Calculated properties

Task: estimate the r²SCAN+rVV10 with HSE06 band edges result for a Nb substitutional on Mo in MoSeS (P$\bar{3}$m1) (remark: further charges may be stable).
Answer: trap level E$_t$ − E$_v$ (0/-1) 0.09 eV and trap depth E$_c$ − E$_t$ (0/-1) 1.17 eV

Q: What does r²SCAN+rVV10 with HSE06 band edges give for a Sn substitutional on In in HgIn$_4$As$_4$Se (R3m) (crystallographic site 3a located at 0, 0, 0.4) (remark: Its formation energy is below zero at every Fermi level, so either the crystal takes up this defect in bulk, or a competing phase that would limit it isn't listed)?
A: The trap level E$_t$ − E$_v$ (+1/0) is 0.30 eV and the trap depth E$_c$ − E$_t$ (+1/0) is 0.00 eV.

Q: What does HSE06 give for the complex formed by an interstitial H atom and a Zr monovacancy in monoclinic ZrO$_2$ (remark: the host may rearrange around v_Zr–H_i(-5); v_Zr–H_i(-5) may not be converged; at or just beyond a band edge in HSE06)?
A: The trap level E$_t$ − E$_v$ (-3/-5) is 5.23 eV and the trap depth E$_c$ − E$_t$ (-3/-5) is -0.02 eV.

Q: What does HSE06 give for an O monovacancy in Lu$_2$Ge$_2$O$_7$ (P$\bar{1}$) (2i Wyckoff site with reduced coordinates (0.04, 0.9, 0.64)) (remark: further charges may be stable)?
A: The trap level E$_t$ − E$_v$ (+2/0) is 3.33 eV and the trap depth E$_c$ − E$_t$ (+2/0) is 1.98 eV.